DFT results

An O atom (neighbours Ga at 1.80 Å (which has 4 O), Ga at 1.91 Å (5 O), In at 2.18 Å (5 O); 1.93 Å from the defect) at an O vacancy (charge +2; the missing O was bonded to 1 In, 2 Ga and 1 Zn; nearest metals Ga at 2.1 Å, In at 2.2 Å, Ga at 2.3 Å, Zn at 2.4 Å and Ga at 3.6 Å) in InGaZnO₄ quenched into the amorphous state at 270 K ps⁻¹ was studied in LAK on r2SCAN geometries (remark: such values missed their lab check; a learned potential made the glass), where its ¹⁷O QCC (C_Q) equals 5.63 MHz and its electric field gradient asymmetry parameter equals 0.11.